Calculated properties

We ran RPBE on r2SCAN geometries on the recoil ejection of H from the surface of initially clean asymmetric-dimer Si(100)-p(2×2) with H added to a coverage of 6.8 × 10¹⁴ atoms/cm² (outermost H atom with 1 H-Si bond to the surface, recoil along the outward surface normal, 1.18 nm² cell, 0 K) (remark: the same calculation in r2SCAN missed its lab check on differences between elements' cohesive energies) and found that its unrelaxed removal energy of neutral H (all atoms fixed) is 3.35 eV. We ran r²SCAN on the recoil ejection of AlO from the surface of clean Al(111) surface after addition of 3.6 O/nm² (AlO with its shared ligands kicked outward normal to the surface, its Al bonded to 6 surface Al and 1 surface O atoms, its O atoms making 2 bonds to surface Al, Al 0.61 Å under the uppermost atom, 0.83 nm², 0 K) (remark: this method missed its lab check on differences between elements' cohesive energies) and found that its energy cost of removing a neutral AlO group with both fragment and surface held rigid is 7.90 eV. When the recoil ejection of GeO from the surface of initially clean asymmetric-dimer Ge(100)-p(2×2) with O added to a coverage of 6.3 × 10¹⁴ atoms/cm² (kick along the outward normal to the group GeO as a whole with ligands that it shared with its neighbours, which has 1 Ge-O and 1 O-Ge bonds to the surface and whose Ge is outermost, 1.28 nm² cell at 0 K) is calculated with RPBE on r2SCAN geometries (remark: the same calculation in r2SCAN missed its lab check on differences between elements' cohesive energies), the energy cost of removing a neutral GeO group with both fragment and surface held rigid is 4.43 eV. We ran HSE06 on r2SCAN geometries on the recoil ejection of AlF2 from the surface of reconstructed OH-terminated amorphous Al2O3 after addition of HF at 5.4 per nm² (outward normal kick, whole AlF2 moiety, anchored by 2 Al-O and 1 Al-F bonds, Al 1.29 Å below the highest atom, 1.11 nm² cell, 0 K) (remark: not checked against measurements; a learned potential made the glass) and found that its energy cost of removing a neutral AlF2 group with both fragment and surface held rigid is 9.67 eV. We ran HSE06 on r2SCAN geometries on the recoil ejection of HfF5 from the surface of fluorinated monoclinic HfO2(-111), with 18.3 F per nm² (kick along the outward normal to the group HfF5 as a whole with ligands that it shared with its neighbours, which has 3 Hf-O and 7 F-Hf bonds to the surface and whose Hf lies 1.78 Å below the highest atom, 1.31 nm² cell at 0 K) (remark: not checked against measurements) and found that its energy cost of removing a neutral HfF5 group with both fragment and surface held rigid is 18.88 eV. When the recoil ejection of SiHCl from the surface of Si0.5Ge0.5(100)-(2×1), with one H on each dimer atom, then modified (added HCl: 3.3 per nm²) (kick along the outward normal to the group SiHCl as a whole, which has 2 Si-Ge bonds to the surface and whose Si lies 3.49 Å below the highest atom, 1.22 nm² cell at 0 K) is calculated with RPBE on r2SCAN geometries (remark: not checked against measurements), the energy cost of removing a neutral SiHCl group with both fragment and surface held rigid is 2.94 eV. When the recoil ejection of Ga from the surface of β-Ga2O3(010) (clean, reconstructed surface) (Ga bound to the surface by 4 Ga-O bonds and 0.29 Å lower than the top atom of the slab, kicked 25° off the outward normal along a random unobstructed azimuth, 1.37 nm² lateral cell, 0 K) is calculated with HSE06 on r2SCAN geometries (remark: not checked against measurements), the unrelaxed removal energy of neutral Ga (all atoms fixed) is 11.26 eV. When the recoil ejection of MoS from the surface of clean Mo(110) surface after addition of 1.2 S/nm² (kick along the outward normal to the group MoS as a whole with ligands that it shared with its neighbours, which has 10 Mo-Mo and 3 S-Mo bonds to the surface and whose Mo lies 1.66 Å below the highest atom, 0.84 nm² cell at 0 K) is calculated with r²SCAN (remark: this method missed its lab check on differences between elements' cohesive energies), the energy cost of removing a neutral MoS group with both fragment and surface held rigid is 11.34 eV. When the recoil ejection of CuF from the surface of initially bare Cu(111), then modified (added F: 6.1 per nm²) (kick along the outward normal to the group CuF as a whole with ligands that it shared with its neighbours, which has 9 Cu-Cu and 2 F-Cu bonds to the surface and whose Cu lies 1.44 Å below the highest atom, 0.66 nm² cell at 0 K) is calculated with r2SCAN+rVV10 on r2SCAN geometries (remark: the same calculation in r2SCAN missed its lab check on differences between elements' cohesive energies), the energy cost of removing a neutral CuF group with both fragment and surface held rigid is 5.32 eV. When the recoil ejection of Pt from the surface of bare Pt(111) surface (kick 25° from the outward normal at a random open azimuth to the outermost Pt, which has 9 Pt–Pt bonds to the surface, 0.80 nm² cell at 0 K) is calculated with r2SCAN+rVV10 on r2SCAN geometries (remark: the same calculation in r2SCAN missed its lab check on differences between elements' cohesive energies; r2SCAN probably overstates the slab's magnetism), the unrelaxed removal energy of neutral Pt (all atoms fixed) is 7.49 eV.